| crystal | space group | case | functional | remark | result |
|---|---|---|---|---|---|
| GaAs (F-43m) with Se on 6.25% of the As sites (1.4×10²¹ cm⁻³) | - | periodic array of neutral dopants, at the undoped r2SCAN lattice, no spin-orbit coupling | HSE06 on r2SCAN geometries | this method missed its lab check; the Fermi level is uncertain; the sampled k-points may miss some valleys | Fermi level with the valence band maximum set to zero 2.142 eV; blue shift of the absorption edge 0.899 eV |
| wurtzite GaN with Sr on 25% of the cation sites and Zr on 25% of the cation sites | - | stress-free, one quasi-random Ga24Sr12Zr12N48 cell, single domain | DFT (LDA) | the same calculation in r2SCAN+rVV10 missed its lab check | d33 20.8 pm/V; d31 -7.8 pm/V; d15 -7.6 pm/V; d33,f piezo coefficient of a clamped thin film (c-axis direction) 11.87 pm/V |
| α-quartz SiO2 | P3221 | As on Si's site next to F on O's site, charge +1, spin 1/2, about C1 symmetry, nucleus: F with 1 Si at 1.58 Å, part of the defect, 2.97 Å from the atom with the most spin | hybrid DFT (HSE06) | this charge is never the stable one; in a test radical the isotropic part was over 25% off the all-electron value | principal fluorine-19 hyperfine coupling closest to zero 7.05 MHz; ¹⁹F principal hyperfine coupling constant (intermediate in magnitude) 7.08 MHz; largest-magnitude principal value of the ¹⁹F hyperfine tensor 14.3 MHz; core-electron contribution A_1c to the ¹⁹F Fermi contact term -0.52 MHz |
| Ti_3 cluster on the clean TiC(100) surface | - | putative global minimum, unreacted with the surface | RPBE | the same calculation in r2SCAN+rVV10 missed its lab check | energy gain per atom on clustering of isolated adatoms (positive if clustering is favourable) 0.44 eV; ΔE for detaching one adatom to infinite separation on the surface 0.80 eV; E_f/atom, referenced to the bulk metal 0.81 eV; per-atom atomisation energy of the adsorbed cluster into gas-phase atoms, leaving the clean slab 4.01 eV |
| SiI4 adsorbed on Si-terminated Mo3Si(110) | - | - | r2SCAN+rVV10//rev-vdW-DF2 | the same calculation in rev-vdW-DF2 missed its lab check; some starts fell apart, so it may be short-lived | surface binding energy of the adsorbate, E_b (negative if bound) -2.46 eV; formation energy relative to HI(g), SiH4(g) and H2(g) -5.22 eV |
| 8-formula-unit anatase TiO2 supercell with 1 Sn substituted for Ti | - | (001) film, 0% epitaxial strain, P-42m structure | r2SCAN+rVV10 | not checked against measurements | effective number of neighbours coordinating tin 6; greatest distance of any Sn atom from its ideal site 0.00 angstrom; greatest distance of any O atom from its ideal site 0.10 angstrom |
| fcc-Ir Σ5 [001]/(210) STGB | - | - | LAK + Landauer transport | the same calculation in r2SCAN missed its lab check | Sharvin-corrected specific resistance 0.487 fΩ m²; mean electron reflectance 49.6 %; areal Landauer conductance 1.019 ×10¹⁵ S/m² |
| aluminum nitride (AlN) | P63mc, #186 | Zr substituting for Al at the I2 intrinsic stacking fault on (0001), defect charge of +1 | DFT (r2SCAN) | - | zirconium Bader net charge at the nearest site to the fault plane 2.28 e; distance between zirconium and its closest atom, for Zr on the site nearest the fault plane 2.039 angstrom; net atomic charge of Zr from Bader analysis, far from the fault 2.31 e; nearest-neighbor distance of Zr far from the fault 2.038 angstrom |